## Nb2Pd3Se8 (space group Pbam)
r2SCAN meta-GGA results
√⟨u²⟩ per Cartesian component for Pd at 298 K: 0.096 Å
√⟨u²⟩ per Cartesian component for Nb at 298 K: 0.086 Å
√⟨u²⟩ per Cartesian component for Se at 298 K: 0.097 Å

## Tl3BO3 (space group P6_3/m, hexagonal)
r2SCAN meta-GGA results
√⟨u²⟩ per Cartesian component for Tl at 298 K: 0.152 Å
√⟨u²⟩ per Cartesian component for B at 298 K: 0.123 Å
√⟨u²⟩ per Cartesian component for O at 298 K: 0.156 Å

## SrLu2O4 (strontium lutetium oxide) (space group Pnma, orthorhombic)
r2SCAN meta-GGA results
√⟨u²⟩ per Cartesian component for Sr at 298 K: 0.076 Å
√⟨u²⟩ per Cartesian component for Lu at 298 K: 0.062 Å
√⟨u²⟩ per Cartesian component for O at 298 K: 0.076 Å

## FeAlTeO6 (space group P-31c)
r²SCAN+U results
√⟨u²⟩ per Cartesian component for Fe at 298 K: 0.063 Å
√⟨u²⟩ per Cartesian component for Al at 298 K: 0.060 Å
√⟨u²⟩ per Cartesian component for Te at 298 K: 0.049 Å
√⟨u²⟩ per Cartesian component for O at 298 K: 0.065 Å

## LiHF2 (space group R-3m, rhombohedral)
r2SCAN meta-GGA results
√⟨u²⟩ per Cartesian component for Li at 298 K: 0.136 Å
√⟨u²⟩ per Cartesian component for H at 298 K: 0.154 Å
√⟨u²⟩ per Cartesian component for F at 298 K: 0.126 Å

## La2ZnS4 (lanthanum zinc sulfide) (space group Pnma, orthorhombic)
r²SCAN+rVV10 results
√⟨u²⟩ per Cartesian component for La at 298 K: 0.111 Å
√⟨u²⟩ per Cartesian component for Zn at 298 K: 0.122 Å
√⟨u²⟩ per Cartesian component for S at 298 K: 0.114 Å

## Na2BaSi2O6 (space group P21)
r2SCAN meta-GGA results
√⟨u²⟩ per Cartesian component for Na at 298 K: 0.122 Å
√⟨u²⟩ per Cartesian component for Ba at 298 K: 0.097 Å
√⟨u²⟩ per Cartesian component for Si at 298 K: 0.083 Å
√⟨u²⟩ per Cartesian component for O at 298 K: 0.110 Å

## Ta5B6 (space group Cmmm)
r2SCAN meta-GGA results
√⟨u²⟩ per Cartesian component for Ta at 298 K: 0.042 Å
√⟨u²⟩ per Cartesian component for B at 298 K: 0.060 Å